First-principles data

* ferroelectric Pca2_1 Hf₀.₅Zr₀.₅O₂(001) film sandwiched between N-terminated HfN(111) electrodes under short-circuit conditions, 8 cation planes thick, ordered alloy, rock-salt HfN strained to fit the film, abrupt single-domain model, polarization counted from cubic fluorite, at the interface that the polarization points toward: r2SCAN+rVV10 (remark: not checked against measurements; the electrode is strained by up to 5.3%; an electrode reconstructed; the film reconstructed here) area-normalised count of contacts from film hafnium to electrode nitrogen 2.5 per nm², minimum distance between Hf in the film and N in the electrode 2.04 angstrom, mean separation of film Hf and electrode N atoms in contact across the interface 2.04 angstrom, area-normalised count of contacts from film zirconium to electrode nitrogen 2.5 per nm², minimum distance between Zr in the film and N in the electrode 2.07 angstrom, mean separation of film Zr and electrode N atoms in contact across the interface 2.20 angstrom
* splitting of chemisorbed CH₃CH(CH₃)NCH₂ into adsorbed CH₃CH(CH₃)NCH and a hydrogen adatom on Al-terminated NiAl(100): rev-vdW-DF2 (remark: not checked against measurements) ΔE_rxn (species adsorbed separately) -0.33 eV
* MoI₄ adsorbed on Si-terminated tetragonal MoSi₂(112) precovered with 4.0 N(CH₃)₂ per nm², cell cross-section 1.24 nm^2: RPBE//rev-vdW-DF2 (remark: the same calculation in rev-vdW-DF2 missed its lab check on clean surfaces; it may split as it lands) adsorbate binding energy (negative = attractive) 0.59 eV
* interstitial H in non-crystalline In-Sc oxide of metal ratio In:Sc = 5:1, mean over 3 sites with 3 neighbouring In, EF at the conduction-band minimum, referenced to ½H₂: hybrid DFT (HSE06) (remark: a learned potential made the glass; not checked against measurements) DFE in charge state -1 (hydride only in charge state -1) 0.73 eV
* amorphous Si₃N₄ with surface NH₂ (4.3 nm⁻²) and NH (4.3 nm⁻²), band of the bend of NH bonded to two Si (the lower in wavenumber of 2 such; one mode per cell) at the reacting site before the step N-H* + Hf(NMe2)4 → N-Hf(NMe2)3* + HNMe2, supercell cross-section 1.2 nm²: DFT (PBEsol) (remark: not checked against measurements; one small patch, and a learned potential made the glass; rough, from few k-points) IIR per cell (in-plane, x + y) 130 km/mol
* Ce-doped polar orthorhombic Hf₀.₅Zr₀.₅O₂ (Pca2₁) with Ce on 12.5% of cation sites, (001) layer under equibiaxial strain of -2%, one Hf₁₄Zr₁₄Ce₄O₆₄ special quasi-random cell, domain-wall-free switching with interchange of spacer and polar sublayers: DFT (r2SCAN) (remark: not checked against measurements) energy barrier for polarization reversal 40.9 meV per formula unit, ΔE between final and initial polarization states, E_final − E_initial, with dopants kept on their original sites 6.7 meV per formula unit, spontaneous polarization Ps (half the switched charge along c) 52.0 μC/cm²
* hydroxylated monoclinic HfO₂(-111) surface with terminal and bridging OH densities of 2.3 and 2.3 nm⁻², respectively, reaction Co(CO)3(NO) → Co(CO)2(NO)* + CO (neutral ligand's displacement), periodic surface cell, 1.31 nm²: HSE06-D3(BJ)//r2SCAN+rVV10 (remark: not checked against measurements; a more strongly bound state lies off this path; its electronic state is in doubt) precursor-state adsorption energy before reaction (negative = bound) -0.78 eV
* alpha-quartz GeO₂ (space group P3₁21), hydrogen–hydrogen complex (Hᵢ–Hᵢ), charge state 0: DFT (r2SCAN) mean Bader charge on 2 O atoms at 2.3 Å from the defect centre -1.27 e, mean Bader charge on 2 O atoms at 2.4 Å from the defect centre -1.26 e, mean Bader charge on 2 Ge atoms at 2.6 Å from the defect centre 2.53 e, mean Bader charge on 2 O atoms at 2.7 Å from the defect centre -1.26 e, mean Bader charge on 2 Ge atoms at 2.9 Å from the defect centre 2.52 e, mean Bader charge on 2 O atoms at 2.9 Å from the defect centre -1.27 e
* Ag/Au(100), single adatom at a close-packed step: transition-state theory on RPBE with r2SCAN+rVV10's prefactor (remark: the same calculation in r2SCAN+rVV10 missed its lab check on barriers; the prefactor is assumed, and may be tenfold off) exchange-mediated step-descent rate per path, 25 °C 75000 s⁻¹, exchange-mediated step-descent rate per path, 100 °C 2.5e+06 s⁻¹, exchange-mediated step-descent rate per path, 250 °C 1.3e+08 s⁻¹, exchange-mediated step-descent rate per path, 400 °C 1.2e+09 s⁻¹
* alpha-Al2O3 (space group R-3c), Ca on Al's site next to Si on Al's site, charge +2, spin 1, about C1 symmetry, nucleus: Al with 6 O at 1.80 to 2.20 Å, 2.2 Å from the atom with the most spin: PBEsol on HSE06 geometries ²⁷Al CQ -6.82 MHz, atomic spin population (Voronoi partitioning) -0.002 electrons
* α-cristobalite SiO2(101) with 4.9 single silanols per nm², reaction Hf-O-H* + ZrCl4 → Hf-O-ZrCl3* + HCl (next cycle's ligand exchange; following O-H* + HfCl4 → O-HfCl3* + HCl and then O-HfCl3* + H2O → O-HfCl2(OH)* + HCl and then O-HfCl2(OH)* + H2O → O-HfCl(OH)2* + HCl and then O-HfCl(OH)2* + H2O → O-Hf(OH)3* + HCl; the grafted Hf is bonded to one O and one OH of the surface), 1.63 nm² cell: ωB97M-V//r2SCAN+rVV10 (remark: r2SCAN+rVV10 missed its lab check on barriers; a lower path may exist) barrier height referenced to the adsorbed state 1.29 eV, max(Ej − Ei) over all states i and later states j of the reaction path, including the desorbed state 1.49 eV
* Rh(CH₂CHCH₂)₃(ads) on CO-precovered Rh(211) with a CO areal density of 7.3 × 10^14 cm⁻², cell cross-section 1.78 nm^2: optB88-vdW//rev-vdW-DF2 (remark: the same calculation in rev-vdW-DF2 missed its lab check on clean surfaces; an adsorbed state may be short-lived) adsorbate binding energy (negative = attractive) -2.50 eV
* the reaction Ru(acac)2(CO)2* + H* → Ru(acac)(CO)2* + Hacac* on Ru(0001), Hacac: acetylacetone (enol), acac: acetylacetonate: harmonic transition-state theory on rev-vdW-DF2 (remark: this method missed its lab check on barriers; a lower path, on which other bonds change too, may exist; an H atom lies under the surface at this top, so a lower path may exist; only an estimate, as no saddle converged) log10 of the forward rate constant in s⁻¹ at 200 °C, per site at unit coverages 2.4, log10 of the forward rate constant in s⁻¹ at 300 °C, per site at unit coverages 4.5, log10 of the forward rate constant in s⁻¹ at 400 °C, per site at unit coverages 6.0
* amorphous ternary oxide containing indium and zinc in a mole ratio of 1 to 3, O atom (bonded to 4 Zn; 2.80 Å from the defect) at an O vacancy holding one H (charge -1; as H on metal; the missing O was bonded to 3 In and 1 Zn; nearest metals In at 1.6 Å, In at 2.0 Å, Zn at 2.3 Å, In at 2.7 Å and In at 3.6 Å): DFT (r2SCAN) (remark: not checked against measurements; a learned potential made the glass; it may ionize in a larger cell; metals trap two of the electrons, and in HSE06 such forms are almost never as stable as charge +1; without the cell's charged background, about 0.2 eV higher per unit of positive charge; with the core hole its sign may differ) O 1s XPS binding energy shift (initial-state approximation) referenced to the mean of all O sites in the defect-free film -0.20 eV, initial-state O 1s core-level binding energy shift relative to the same atom in the defect-free structure 0.04 eV
* IrF₆ + PH₃ → Ir(PH₂)F₅ + HF protolysis transition state in the gas phase, quartet path, step 1 of 2: ωB97X-D3(BJ) H–F distance (bond formed in the reaction) 1.02 angstrom, Mayer bond order of the H–F bond formed in the reaction 0.69
* monoanion [Ca(SO₄)(OH)(H₂O)₅]⁻ in water solution, pentagonal bipyramidal, singlet, ligand bound by 1 sulfuryl O; ligand, in any protonation state: sulfate: ωB97M-V/SMD//B3LYP-D4 with 12 explicit outer waters total IAO charge on the outer water molecules -0.22 e
* gaseous Mg(OH)(hfac), name: (hexafluoroacetylacetonato)(hydroxo)magnesium: binary-encounter-Bethe (BEB) theory on Hartree-Fock orbitals with an ωB97M-V threshold (remark: this method missed its lab check) σ_max (total electron-impact ionization) 18.3 Å²
* V2AlC (space group P63/mmc), interstitial Mn: optB86b-vdW on r2SCAN geometries (remark: not checked against measurements) E_sol(Mn) vs. bulk Mn 3.22 eV
* heavily zinc-doped silicon (Fd-3m, 3.12% of sites substituted, 1.5×10²¹ cm⁻³), periodically repeated neutral impurity with -43m point symmetry, at the pure host's r2SCAN lattice constants: DFT (r2SCAN) (remark: not checked against measurements; the moment in the relaxation may come from a coarse k-mesh) total moment μ_tot per dopant 0.87 Bohr magnetons
* gaseous Y(NMe2)2(OH)⁺, doublet, cation of: bis(dimethylamido)(hydroxo)yttrium: ωB97X-D3(BJ) E_ZPE 4.745 eV
* film of SiO₂ on (001) Si₀.₅Ge₀.₅ fully strained to Si, interstitial H (charge -1; 3.3 Å into the Si0.5Ge0.5 from the interface; nearest its centre are H at 0.0 Å, Si at 1.7 Å and Si at 2.3 Å) in a stack: PBEsol on HSE06 geometries (remark: atoms' shifts narrowly missed their lab check; one small model of the interface; the alloy is an ordered stand-in) defect-induced initial-state Si 2p core-level shift for one atom 2.7 Å from the defect center -0.53 eV, defect-induced initial-state Ge 2p core-level shift for one atom 2.8 Å from the defect center -0.31 eV, defect-induced initial-state Si 2p core-level shift for one atom 2.8 Å from the defect center -0.29 eV, defect-induced initial-state Si 2p core-level shift for one atom 3.1 Å from the defect center -0.25 eV, defect-induced initial-state O 1s core-level shift for one atom 3.4 Å from the defect center -0.85 eV, defect-induced initial-state O 1s core-level shift for one atom 3.6 Å from the defect center -0.42 eV
* amorphous InGaZnO₄ surface model (OH coverage = 6.9 nm⁻²), band of the O-H stretch of OH bonded to Ga and Ti (one mode per cell) at the reacting site after the step O-H* + TiCl4 → O-TiCl3* + HCl, supercell cross-section 1.2 nm²: r2SCAN+rVV10 (remark: one small patch, and a learned potential made the glass; the product may have lower forms) mean bond length ⟨r⟩ of the stretching bonds 0.969 angstrom, axial component of the bond's Cartesian interatomic force constant 46.5 eV/Å²
* amorphous ternary oxide containing indium and zinc in a mole ratio of 2 to 1, In atom (bonded to 5 O; 3.64 Å from the defect) at an O vacancy holding two H (charge +2; as one H on metal and a hydroxyl; the missing O was bonded to 2 In and 2 Zn; nearest metals Zn at 2.2 Å, In at 2.2 Å, Zn at 2.3 Å, In at 2.6 Å and In at 2.9 Å): DFT (r2SCAN) (remark: such values missed their lab check, which had only other elements; a learned potential made the glass; includes a lasting rearrangement of the glass) QCC C_Q for In-115 -238 MHz, EFG asymmetry parameter η 0.57
* ScF3(100) at its sixfold site, reaction Sc(PMe3)2* + 3 F* → Sc vacancy + ScF3(PMe3)2(g) at a top Sc atom (originally bonded to 6 F), 1.62 nm² cell: ωB97M-V//r2SCAN+rVV10 (remark: not checked against measurements; a state may be metastable; includes a rearrangement of the surface; the vacancy's form may be peculiar to r2SCAN+rVV10) desorption energy of the etching product 3.66 eV
* Mo(110), with half a layer of O in threefold hollows (2×1), band of the rock of CH3 bonded to Si (the highest in wavenumber of 3 such; 3 modes per cell) at the reacting site after the step SiMe3(NMe2) → SiMe3* + NMe2*, 1.1 nm² cell: r2SCAN+rVV10 (remark: such values missed their lab check in r2SCAN+rVV10; the product may have lower forms) harmonic wave number of the lowest-energy mode in the band 841 cm^-1, max. harmonic freq. in the band 853 cm^-1
* GaF3(01-12) with one added GaF3 unit, ligand transfer F* + HCl → Cl* + HF, which hands Cl to the added Ga atom (originally bonded to 6 F), 2.01 nm² cell: r2SCAN+rVV10 (remark: this method missed its lab check on barriers; a barrierless path may exist; a surface atom is also pulled from its site; the saddle may be that of another motion) E(TS) − E(adsorbed state) 0.35 eV, relative energy of the transition state, with the separated reactants as zero 0.06 eV, reverse activation energy from the adsorbed products 1.39 eV
* (110) surface of GaAs with one OH group bonded to each outermost gallium and one hydrogen atom to each outermost arsenic, band of the Ga-O stretch of OH bonded to Ga (3 modes per cell) at the reacting site after the step O-H* + SiMe3(NMe2) → O-SiMe3* + HNMe2, supercell cross-section 1.4 nm²: DFT (PBEsol) (remark: the product may have lower forms) mean bond length ⟨r⟩ of the stretching bonds 1.822 angstrom
* tetragonal P42/nmc HfO₂ with Nd substituting 6.25% of the cation sites and charge-compensating vacancies on 1.56% of the O sites, epitaxially strained to the (001) plane of the polar phase at 0% biaxial strain, in its own lowest-energy orientation, single Hf₃₀Nd₂O₆₃ SQS: HSE06 on r2SCAN+rVV10 geometries (remark: the same calculation in r2SCAN+rVV10 missed its lab check; the tetragonal cell is distorted, and is tetragonal only on average) energy referenced to the polar Pca21 film 60.4 meV per formula unit
* zinc-blende ZnSe (space group F-43m), Au on Zn's site, net spin 2 μB at charge +1 and 1 μB at charge 0: HISS (remark: this method missed its lab check) (+/0) donor level above the valence band 0.20 eV, (+/0) donor level below the conduction band 2.66 eV
* platinum at the Σ5 (310)[001] symmetric tilt grain boundary in fcc copper, area per solute atom of 0.81 nm²: DFT (PBEsol) (remark: the same calculation in r2SCAN missed its lab check) ΔE_seg for the most stable segregation site, bulk Cu substitutional reference (negative = attractive) -0.38 eV
* Nb₂O₅ with an amorphous structure, one Kr atom, most favorable site in one cell, center to nearest glass atom 2.6 Å before insertion, shortest contact after insertion 2.81 Å for Kr–O: rev-vdW-DF2 on r2SCAN+rVV10 geometries (remark: not checked against measurements; a learned potential made the glass) dissolution energy (referenced to the free gas, negative if favorable) 0.61 eV
* amorphous 10:1:1 indium-gallium-zinc oxide, O atom (bonded to 2 In and 1 Zn; 3.41 Å from the defect) at interstitial H (charge -1; as H on metal; nearest metals In at 1.8 Å, In at 2.6 Å, In at 2.9 Å, In at 3.0 Å and In at 3.1 Å): DFT (r2SCAN) (remark: not checked against measurements; a learned potential made the glass; the structure isn't a minimum in HSE06; usually not the lowest form at this charge; without the cell's charged background, about 0.2 eV higher per unit of positive charge; with the core hole its sign may differ) O 1s XPS binding energy shift (initial-state approximation) referenced to the mean of all O sites in the defect-free film -0.87 eV, initial-state O 1s core-level binding energy shift relative to the same atom in the defect-free structure -0.10 eV